| Formula | Space group | System | Method | Remark | Result | experiment |
|---|---|---|---|---|---|---|
| Fe$_{2}$PtNi | R$\bar{3}$m, #166 | (11$\bar{2}$0) surface, 3.9 Å thin film | HSE12s | - | density of states within about 0.2 eV of the Fermi energy 0.220 states/eV per atom; spin polarization near the Fermi level 37.95 %; highest spin magnetic moment among all atomic sites 3.473 Bohr magnetons | - |
| Mg5Pt6In | Immm | (001) surface, 12.5 Å film | LDA | - | density of states within about 0.2 eV of the Fermi energy 0.373 states/eV per atom | - |
| Mg$_{2}$Sn$_{5}$ | P4/mbm, #127 | (100) surface, 10.4 Å thin film | PBEsol | doubtful | density of states within about 0.2 eV of the Fermi energy 0.467 states/eV per atom | - |
| ScRhAu$_{2}$ | I$\bar{4}$m2, #119 | (100) surface, 4.0 Å thin film | HSE06 | doubtful | density of states within about 0.2 eV of the Fermi energy 0.299 states/eV per atom | - |
| Ag$_{3}$Cu$_{2}$Al$_{3}$ | R3m, #160 | (11$\bar{2}$0) surface, 7.1 Å thin film | HSE06 | doubtful | density of states within about 0.2 eV of the Fermi energy 0.250 states/eV per atom | - |
| Ca$_{2}$PdAu | P2$_{1}$/m, #11 | (010) surface, 8.9 Å thin film | WC | - | density of states within about 0.2 eV of the Fermi energy 0.458 states/eV per atom | - |
| Co2TlSe2 | I4/mmm | - | HSE06 | - | density of states within about 0.2 eV of the Fermi energy 0.257 states/eV per atom; spin polarization near the Fermi level 2.72 %; highest spin magnetic moment among all atomic sites 2.176 Bohr magnetons | ordered moment = 0.46 μB (for Co, incommensurate helical structure, moments in ab-plane, neutron diffraction) |
| Tm2Ni2Al | Immm | - | r2SCAN+SOC | - | density of states within about 0.2 eV of the Fermi energy 1.572 states/eV per atom; highest spin magnetic moment among all atomic sites 1.550 Bohr magnetons; maximum absolute m$_{orb}$ over all atomic sites 0.855 Bohr magnetons | - |
| MgZrRh | P4/nmm, #129 | - | HSE06 | - | density of states within about 0.2 eV of the Fermi energy 0.371 states/eV per atom | - |
| VSnO2 | R-3m | - | HSE06 | - | density of states within about 0.2 eV of the Fermi energy 0.095 states/eV per atom; spin polarization near the Fermi level 9.03 %; highest spin magnetic moment among all atomic sites 1.690 Bohr magnetons | - |
| SrMg$_{2}$AuGa | I4mm, #107 | (100) surface, 6.6 Å thin film | HSEsol | - | density of states within about 0.2 eV of the Fermi energy 0.465 states/eV per atom | - |
| TaNbMoP$_{3}$ | Amm2, #38 | (010) surface, 6.5 Å thin film | PBEsol | doubtful: the cells may differ in a second way, such as a distortion that only some of them made, so their differences needn't come from the stated change | density of states within about 0.2 eV of the Fermi energy 0.648 states/eV per atom | - |
| Mn2Ag2AlS6 | C2/m | (110) surface, 9.7 Å film | LDA | - | density of states within about 0.2 eV of the Fermi energy 0.493 states/eV per atom; spin polarization near the Fermi level -16.73 %; highest spin magnetic moment among all atomic sites 2.872 Bohr magnetons | - |
| Mn3Ga4 | R-3m | (10-11) surface, 3.5 Å film | r²SCAN | doubtful | density of states within about 0.2 eV of the Fermi energy 0.345 states/eV per atom; spin polarization near the Fermi level 15.24 % | - |
| NiAgCu$_{4}$ | P$\bar{3}$m1, #164 | (10$\bar{1}$0) surface, 9.0 Å thin film | r²SCAN | - | density of states within about 0.2 eV of the Fermi energy 0.469 states/eV per atom; spin polarization near the Fermi level -31.25 %; highest spin magnetic moment among all atomic sites 0.619 Bohr magnetons | - |
| ScAu$_{5}$ | P$\bar{6}$2m, #189 | (10$\bar{1}$0) surface, 8.6 Å thin film | r²SCAN | - | density of states within about 0.2 eV of the Fermi energy 0.335 states/eV per atom | - |